Compound  Space group  Functional  Result
O6RhSc3  R-3  DD-r²SCANH with spin-orbit coupling  excess of the least direct gap over the band gap by DD-r2SCANH 0.00 eV
Y2Co2In  Cmmm  r²SCAN  shear modulus 41 GPa; Young's modulus 104 GPa